Computed values

- reaction SiF₃(SiH₂F) + H₂O → SiH₃F + SiF₃(OH) in aqueous solution, 1 M in pure H2O, no dissociation, no explicit solvent waters: ωB97M-V/SMD//B3LYP-D4 (remark: checked against only a few measurements) ΔG of reaction (25 °C) -136.6 kJ mol⁻¹, reaction energy (electronic, no ZPE or thermal corrections) -120.9 kJ mol⁻¹
- reaction NH₂OH + SiH₂(OH)(AsH₂) → SiH₂(OH)(ONH₂) + AsH₃ in aqueous solution, 1 M in pure H2O, no dissociation, no explicit solvent waters: DLPNO-CCSD(T)/CBS//B3LYP-D4 plus ωB97M-V/SMD solvation (remark: checked against only a few measurements) ΔG of reaction (25 °C) -69.3 kJ mol⁻¹
- the aqueous reaction H2O + Si(OH)3(Si(OH)3) → SiH(OH)3 + Si(OH)4, undissociated molecules at 1 mol/L in pure water, no explicit solvent: PBE0-D3(BJ)/SMD//B3LYP-D4 (remark: checked against only a few measurements) ΔG of reaction (25 °C) -124.2 kJ mol⁻¹
- transformation of ZrF₃(OSi(OH)₃) into Si(OH)₄ and ZrF₃(OH) by reaction with H₂O under aqueous conditions, 1 M in pure H2O, no dissociation, no explicit solvent waters: ωB97M-V/SMD//B3LYP-D4 (remark: checked against only a few measurements) ΔG of reaction (25 °C) 2.9 kJ mol⁻¹, reaction energy (electronic, no ZPE or thermal corrections) 30.3 kJ mol⁻¹
- reaction S(O)₂(OH)(OOH) + GeH₂(OH)(GeH₃) → H₂SO₄ + GeH₂(OH)(OGeH₃) in aqueous solution, 1 M in pure H2O, no dissociation, no explicit solvent waters: r²SCAN-D4/SMD//B3LYP-D4 (remark: checked against only a few measurements) ΔG of reaction (25 °C) -378.9 kJ mol⁻¹
- the aqueous reaction H2O2 + Si(OH)3(PH2) → H2O + Si(OH)3(OPH2), undissociated molecules at 1 mol/L in pure water, no explicit solvent: r²SCAN-D4/SMD//B3LYP-D4 (remark: checked against only a few measurements) ΔG of reaction (25 °C) -391.5 kJ mol⁻¹
- HF + Sc(OH)₂(NHScF₂(H₂O))(H₂O) → Sc(OH)₂(NH₂)(H₂O) + ScF₃(H₂O) in aqueous solution, 1 M in pure H2O, no dissociation, no explicit solvent waters: r²SCAN-D4/SMD//B3LYP-D4 (remark: checked against only a few measurements; the continuum hydrates HF too weakly) ΔG of reaction (25 °C) -113.3 kJ mol⁻¹
- reaction NH₂OH + Si(OH)(GeH₃)₃ → Si(OH)(GeH₃)₂(ONH₂) + GeH₄ in aqueous solution, 1 M in pure H2O, no dissociation, no explicit solvent waters: ωB97M-V/C-PCM//B3LYP-D4 (remark: checked against only a few measurements) ΔG of reaction (25 °C) -79.3 kJ mol⁻¹
- reaction NH₂OH + SiF₂(OH)(CH₂SiH₃) → SiH₃(CH₃) + SiF₂(OH)(ONH₂) in aqueous solution, 1 M in pure H2O, no dissociation, no explicit solvent waters: ωB97M-V/C-PCM//B3LYP-D4 (remark: checked against only a few measurements) ΔG of reaction (25 °C) -73.9 kJ mol⁻¹
- the aqueous reaction H2O2 + Hf(OH)3(NH2) → NH3 + Hf(OH)3(OOH), undissociated molecules at 1 mol/L in pure water, no explicit solvent: LC-ωPBE-D3(BJ)/SMD//B3LYP-D4 (remark: checked against only a few measurements) ΔG of reaction (25 °C) -69.3 kJ mol⁻¹
- reaction H₂O₂ + SiH(OH)₂(NHSiH₃) → SiH₃(NH₂) + SiH(OH)₂(OOH) in aqueous solution, 1 M in pure H2O, no dissociation, no explicit solvent waters: DLPNO-CCSD(T)/CBS//B3LYP-D4 plus ωB97M-V/SMD solvation (remark: checked against only a few measurements) ΔG of reaction (25 °C) -13.3 kJ mol⁻¹
- reaction H₂O + Hf(OH)(OSiH₃)₃ → SiH₃(OH) + Hf(OH)₂(OSiH₃)₂ in aqueous solution, 1 M in pure H2O, no dissociation, no explicit solvent waters: r²SCAN-D4/SMD//B3LYP-D4 (remark: checked against only a few measurements) ΔG of reaction (25 °C) 14.0 kJ mol⁻¹
- the aqueous reaction HF + H16GeSi9 (SMILES [SiH2]1[SiH]2[SiH2][SiH]3[SiH2][SiH]1[SiH2][SiH]([SiH2]2)[GeH2]3) → H17FGeSi9 (SMILES F[SiH]1[SiH2][SiH]2[SiH2][SiH]([GeH3])[SiH2][SiH]([SiH2]1)[SiH2]2), undissociated molecules at 1 mol/L in pure water, no explicit solvent: LC-ωPBE-D3(BJ)/SMD//B3LYP-D4 (remark: checked against only a few measurements; the continuum hydrates HF too weakly) ΔG of reaction (25 °C) -29.5 kJ mol⁻¹
- reaction SiH(CH₃)₃ + HF → SiF(CH₃)₃ + H₂ in aqueous solution, 1 M in pure H2O, no dissociation, no explicit solvent waters: LC-ωPBE-D3(BJ)/SMD//B3LYP-D4 (remark: checked against only a few measurements; the continuum hydrates HF too weakly) ΔG of reaction (25 °C) -117.8 kJ mol⁻¹
- the aqueous reaction H2O + SiF3(OGa(OH)2(H2O)) → SiF3(OH) + Ga(OH)3(H2O), undissociated molecules at 1 mol/L in pure water, no explicit solvent: ωB97M-V/C-PCM//B3LYP-D4 (remark: checked against only a few measurements) ΔG of reaction (25 °C) 20.9 kJ mol⁻¹
- reaction HOCl + GeH₄ → HCl + GeH₃(OH) in aqueous solution, 1 M in pure H2O, no dissociation, no explicit solvent waters: DLPNO-CCSD(T)/CBS//B3LYP-D4 plus ωB97M-V/SMD solvation (remark: checked against only a few measurements) ΔG of reaction (25 °C) -275.1 kJ mol⁻¹
- the aqueous reaction CH3C(O)OOH + GeH2F(SiH3) → CH3COOH + GeH2F(OSiH3), undissociated molecules at 1 mol/L in pure water, no explicit solvent: LC-ωPBE-D3(BJ)/SMD//B3LYP-D4 (remark: checked against only a few measurements) ΔG of reaction (25 °C) -445.0 kJ mol⁻¹
- reaction H₂O₂ + Ge(OH)₂(GeH₃)(OGeH₃) → Ge(OH)₂(OOH)(GeH₃) + GeH₃(OH) in aqueous solution, 1 M in pure H2O, no dissociation, no explicit solvent waters: PBE0-D3(BJ)/SMD//B3LYP-D4 (remark: checked against only a few measurements) ΔG of reaction (25 °C) 10.8 kJ mol⁻¹
- aqueous reaction HOCl + H14Si9 (SMILES [SiH2]1[SiH]2[SiH2][SiH]3[SiH2][SiH]1[SiH2][SiH]3[SiH2]2) → HCl + H14OSi9 (SMILES O[Si]12[SiH2][SiH]3[SiH2][SiH]([SiH2][SiH]1[SiH2]3)[SiH2]2), 1 M in pure H2O, no dissociation, no explicit solvent waters: DLPNO-CCSD(T)/CBS//B3LYP-D4 plus ωB97M-V/SMD solvation (remark: checked against only a few measurements) ΔG of reaction (25 °C) -313.8 kJ mol⁻¹
- the aqueous reaction H2O2 + Al(NH2)2(NH3)(NHAl(NH2)2(NH3)) → Al(NH2)2(NH3)(OOH) + Al(NH2)3(NH3), undissociated molecules at 1 mol/L in pure water, no explicit solvent: DLPNO-CCSD(T)/CBS//B3LYP-D4 plus ωB97M-V/SMD solvation (remark: checked against only a few measurements) ΔG of reaction (25 °C) -49.4 kJ mol⁻¹
- reaction CH₃C(O)OOH + Ge(GeH₃)₃(OGeH₃) → CH₃COOH + Ge(GeH₃)₂(OGeH₃)₂ in aqueous solution, 1 M in pure H2O, no dissociation, no explicit solvent waters: r²SCAN-D4/SMD//B3LYP-D4 (remark: checked against only a few measurements) ΔG of reaction (25 °C) -352.9 kJ mol⁻¹
- reaction SiH₃(CH₃) + H₂O → SiH₂(OH)(CH₃) + H₂ in aqueous solution, 1 M in pure H2O, no dissociation, no explicit solvent waters: PBE0-D3(BJ)/SMD//B3LYP-D4 (remark: checked against only a few measurements) ΔG of reaction (25 °C) -58.2 kJ mol⁻¹
- the aqueous reaction H2O2 + Ge(GeH3)(OGeH3)3 → H2O + Ge(OGeH3)4, undissociated molecules at 1 mol/L in pure water, no explicit solvent: LC-ωPBE-D3(BJ)/SMD//B3LYP-D4 (remark: checked against only a few measurements) ΔG of reaction (25 °C) -368.2 kJ mol⁻¹
- the aqueous reaction H3PO4 + Ge(OH)(OGeH3)3 → P(O)(OH)2(OGe(OH)(OGeH3)2) + GeH3(OH), undissociated molecules at 1 mol/L in pure water, no explicit solvent: ωB97M-V/C-PCM//B3LYP-D4 (remark: checked against only a few measurements) ΔG of reaction (25 °C) 8.2 kJ mol⁻¹
- the aqueous reaction H2O + Ta(O)(OH)2(NHTa(O)(OH)2) → Ta(O)(OH)2(NH2) + Ta(O)(OH)3, undissociated molecules at 1 mol/L in pure water, no explicit solvent: r²SCAN-D4/SMD//B3LYP-D4 (remark: checked against only a few measurements) ΔG of reaction (25 °C) -49.1 kJ mol⁻¹
- the aqueous reaction HF + Si(OH)3(Si(GeH3)2(SiH3)) → SiF(OH)3 + SiH(GeH3)2(SiH3), undissociated molecules at 1 mol/L in pure water, no explicit solvent: r²SCAN-D4/SMD//B3LYP-D4 (remark: checked against only a few measurements; the continuum hydrates HF too weakly) ΔG of reaction (25 °C) -146.1 kJ mol⁻¹
- reaction H₂O + Si(OH)₂(CF₃)(OSiH₃) → SiH₃(OH) + Si(OH)₃(CF₃) in aqueous solution, 1 M in pure H2O, no dissociation, no explicit solvent waters: ωB97M-V/SMD//B3LYP-D4 (remark: checked against only a few measurements) ΔG of reaction (25 °C) 2.9 kJ mol⁻¹, reaction energy (electronic, no ZPE or thermal corrections) 18.4 kJ mol⁻¹
- aqueous reaction H2O + H10Si5 (SMILES [SiH2]1[SiH2][SiH2][SiH2][SiH2]1) → SiH2(OH)(SiH2SiH2SiH2SiH3), 1 M in pure H2O, no dissociation, no explicit solvent waters: r²SCAN-D4/SMD//B3LYP-D4 (remark: checked against only a few measurements) ΔG of reaction (25 °C) -46.5 kJ mol⁻¹
- transformation of Sn(OH)(CH₃)₂(OSn(OH)₂(CH₃)) into SnCl(OH)(CH₃)₂ and Sn(OH)₃(CH₃) by reaction with HCl under aqueous conditions, 1 M in pure H2O, no dissociation, no explicit solvent waters: ωB97M-V/C-PCM//B3LYP-D4 (remark: checked against only a few measurements) ΔG of reaction (25 °C) -72.4 kJ mol⁻¹
- reaction S(O)₂(OH)(OOH) + GeH₂(OH)(SiH₃) → H₂SO₄ + GeH₂(OH)(OSiH₃) in aqueous solution, 1 M in pure H2O, no dissociation, no explicit solvent waters: ωB97M-V/SMD//B3LYP-D4 (remark: checked against only a few measurements) ΔG of reaction (25 °C) -473.0 kJ mol⁻¹, reaction energy (electronic, no ZPE or thermal corrections) -478.7 kJ mol⁻¹
- the aqueous reaction S(O)2(OH)(OOH) + Ge(OH)(GeH3)3 → H2SO4 + Ge(OH)(GeH3)2(OGeH3), undissociated molecules at 1 mol/L in pure water, no explicit solvent: r²SCAN-D4/SMD//B3LYP-D4 (remark: checked against only a few measurements) ΔG of reaction (25 °C) -371.7 kJ mol⁻¹
- reaction Si(CH₃)₂(OSiH₃)(CH₂CH₂CF₃) + HF → SiF(CH₃)₂(CH₂CH₂CF₃) + SiH₃(OH) in aqueous solution, 1 M in pure H2O, no dissociation, no explicit solvent waters: r²SCAN-D4/SMD//B3LYP-D4 (remark: checked against only a few measurements; the continuum hydrates HF too weakly) ΔG of reaction (25 °C) -35.8 kJ mol⁻¹